We ran MACE-MPA-0 (machine-learned potential) on TaPd₂ (Cmcm) (+0.8% biaxial strain in the (001) plane) (remark: doubtful) and found that its lowest zone-center optical phonon frequency (negative if imaginary) is 125.9 cm-1.

When Ag₄SnIn (P4/mmm) is calculated with r2SCAN, the lowest zone-center optical phonon frequency (negative if imaginary) is 50.21 cm-1.